Computed values

CdO6Sb2 (space group P-31m)
functional: DD-r2SCANH with spin-orbit coupling
DD-r2SCANH minimum direct gap minus fundamental gap: 0.35 eV

Y(OH)F2·H2O (space group Pbcm)
functional: DD-r2SCANH with spin-orbit coupling
DD-r2SCANH minimum direct gap minus fundamental gap: 0.00 eV

K2ThF6 (space group P-62m)
functional: DD-r2SCANH with spin-orbit coupling
DD-r2SCANH minimum direct gap minus fundamental gap: 0.12 eV

AlO9P3 (space group C2/c)
functional: DD-r2SCANH
DD-r2SCANH minimum direct gap minus fundamental gap: 0.19 eV

Cl2I2Ta (space group Immm)
functional: DD-r2SCANH with spin-orbit coupling
DD-r2SCANH minimum direct gap minus fundamental gap: 0.00 eV

FO3PRb2 (space group Pnma)
functional: DD-r2SCANH with spin-orbit coupling
DD-r2SCANH minimum direct gap minus fundamental gap: 0.00 eV

O4WZn (space group P2/c)
functional: DD-r2SCANH with spin-orbit coupling
DD-r2SCANH minimum direct gap minus fundamental gap: 0.04 eV

CuIO2Sr2 (space group R-3m)
functional: DD-r2SCANH with spin-orbit coupling
DD-r2SCANH minimum direct gap minus fundamental gap: 0.34 eV

Cs2ZnSiS4 (space group C2)
functional: DD-r2SCANH with spin-orbit coupling
DD-r2SCANH minimum direct gap minus fundamental gap: 0.04 eV

NNaO2 (space group P-42_1m)
functional: DD-r2SCANH
DD-r2SCANH minimum direct gap minus fundamental gap: 0.39 eV

Cl2Li2N (space group I4/mmm)
functional: DD-r2SCANH
DD-r2SCANH minimum direct gap minus fundamental gap: 0.06 eV

β-K2Te2
functional: DD-r2SCANH with spin-orbit coupling
DD-r2SCANH minimum direct gap minus fundamental gap: 0.00 eV

Cu3Li5S4 (space group Pm)
functional: DD-r2SCANH with spin-orbit coupling
DD-r2SCANH minimum direct gap minus fundamental gap: 0.00 eV

GeLi2MgO4 (space group C222_1)
functional: DD-r2SCANH with spin-orbit coupling
DD-r2SCANH minimum direct gap minus fundamental gap: 0.00 eV

CsAg3S2 (space group P-3m1)
functional: DD-r2SCANH with spin-orbit coupling
DD-r2SCANH minimum direct gap minus fundamental gap: 0.31 eV

Cs3S4Ta (space group Pnma)
functional: DD-r2SCANH with spin-orbit coupling
DD-r2SCANH minimum direct gap minus fundamental gap: 0.00 eV

AlRbSe2 (space group C2/c)
functional: DD-r2SCANH with spin-orbit coupling
DD-r2SCANH minimum direct gap minus fundamental gap: 0.05 eV

N2OSi2 (space group I4/m)
functional: DD-r2SCANH
DD-r2SCANH minimum direct gap minus fundamental gap: 0.00 eV

Na2MgC4 (space group P42/nmc)
functional: DD-r2SCANH
DD-r2SCANH minimum direct gap minus fundamental gap: 0.22 eV

BeMgTe4Zn2 (space group I-4)
functional: DD-r2SCANH with spin-orbit coupling
DD-r2SCANH minimum direct gap minus fundamental gap: 0.00 eV

RbBi2IF6 (space group C2)
functional: DD-r2SCANH with spin-orbit coupling
DD-r2SCANH minimum direct gap minus fundamental gap: 0.52 eV

FIPb (space group Pnma)
functional: DD-r2SCANH with spin-orbit coupling
DD-r2SCANH minimum direct gap minus fundamental gap: 0.19 eV

K2HgSnTe4 (space group I-42m)
functional: DD-r2SCANH with spin-orbit coupling
DD-r2SCANH minimum direct gap minus fundamental gap: 0.36 eV

half-Heusler FeNbSb
functional: DD-r2SCANH with spin-orbit coupling
DD-r2SCANH minimum direct gap minus fundamental gap: 0.69 eV

Sr3Lu2O6 (space group R-3c)
functional: DD-r2SCANH with spin-orbit coupling
DD-r2SCANH minimum direct gap minus fundamental gap: 0.00 eV

BeSO4 (space group Pc)
functional: DD-r2SCANH
DD-r2SCANH minimum direct gap minus fundamental gap: 0.18 eV

BLiO4Si (space group C222_1)
functional: DD-r2SCANH
DD-r2SCANH minimum direct gap minus fundamental gap: 0.11 eV

NaCaSb (space group F-43m)
functional: DD-r2SCANH with spin-orbit coupling
DD-r2SCANH minimum direct gap minus fundamental gap: 0.35 eV

Li2O4W (space group Fd-3m)
functional: DD-r2SCANH with spin-orbit coupling
DD-r2SCANH minimum direct gap minus fundamental gap: 0.03 eV

BaCdOS (space group P6_3mc)
functional: DD-r2SCANH with spin-orbit coupling
DD-r2SCANH minimum direct gap minus fundamental gap: 0.00 eV

BaCu2Se4Sn (space group Ama2)
functional: DD-r2SCANH with spin-orbit coupling
DD-r2SCANH minimum direct gap minus fundamental gap: 0.00 eV

Sr2MgPoO6 (space group P21/c)
functional: DD-r2SCANH with spin-orbit coupling
DD-r2SCANH minimum direct gap minus fundamental gap: 0.05 eV